Simulation summary

amorphous arsenic-antimony-tellurium-selenium (17 at.% As, 27 at.% Sb, 50 at.% Te and 6 at.% Se) by r²SCAN with HSE06's shift (remark: a learned potential made the glass; this method failed a lab check: Tauc gap, between like materials) => calculated Tauc gap 0.708 eV
a-La30.4Al9.6O60 by r²SCAN with HSE06's shift (remark: a learned potential made the glass) => calculated Tauc gap 5.23 eV, refractive index at 633 nm 2.004
amorphous germanium-tellurium-selenium (32 at.% Ge, 16 at.% Te and 52 at.% Se) by r²SCAN with HSE06's shift (remark: a learned potential made the glass; this method failed a lab check: Tauc gap, between like materials) => calculated Tauc gap 1.31 eV
a-Al21Si8.8Hf7O63.2 by r²SCAN with HSE06's shift (remark: a learned potential made the glass) => calculated Tauc gap 6.05 eV, refractive index at 633 nm 1.718
amorphous Ge48Se32S20 by r²SCAN with HSE06's shift (remark: a learned potential made the glass; this method failed a lab check: Tauc gap, between like materials) => calculated Tauc gap 0.985 eV
amorphous gallium-germanium-tellurium (28 at.% Ga, 31 at.% Ge and 41 at.% Te) by r²SCAN with HSE06's shift (remark: a learned potential made the glass; this method failed a lab check: Tauc gap, between like materials) => calculated Tauc gap 0.732 eV
a-Al19.4Zr17.2O63.4 by r²SCAN with HSE06's shift (remark: a learned potential made the glass) => calculated Tauc gap 5.35 eV, refractive index at 633 nm 1.982
a-Al12.3La11.2Hf10.4Zr3.4O62.8 by r²SCAN with HSE06's shift (remark: a learned potential made the glass) => calculated Tauc gap 5.65 eV, refractive index at 633 nm 1.972
a-Hf14.6Al11.2Mg6.7Ti4.9O62.5 by r²SCAN with HSE06's shift (remark: a learned potential made the glass) => calculated Tauc gap 4.18 eV, refractive index at 633 nm 1.987
a-La25Hf13.4O56N5.5 by r²SCAN with HSE06's shift (remark: a learned potential made the glass) => calculated Tauc gap 3.96 eV, refractive index at 633 nm 2.136
a-Al16.7Ta16.7O66.7 by r²SCAN with HSE06's shift (remark: a learned potential made the glass) => calculated Tauc gap 4.93 eV, refractive index at 633 nm 1.904
a-Ta16.2Si8.4Al3.4Zr3.1O68.8 by r²SCAN with HSE06's shift (remark: a learned potential made the glass) => calculated Tauc gap 4.91 eV, refractive index at 633 nm 1.890
a-Ti20.9Bi6.2Ta3.8Al3.4O65.7 by r²SCAN with HSE06's shift (remark: a learned potential made the glass) => calculated Tauc gap 3.97 eV, refractive index at 633 nm 2.299
a-La17.2Ti11Hf5.5Lu2.9O63.3 by r²SCAN with HSE06's shift (remark: a learned potential made the glass) => calculated Tauc gap 4.40 eV, refractive index at 633 nm 2.128
amorphous B67Si33 oxynitride with 26% N by r²SCAN with HSE06's shift (remark: a learned potential made the glass) => calculated Tauc gap 5.18 eV, refractive index at 633 nm 1.567
a-Hf25.7Al7.8Sc2.1O60.5N3.9 by r²SCAN with HSE06's shift (remark: a learned potential made the glass) => calculated Tauc gap 4.68 eV, refractive index at 633 nm 2.071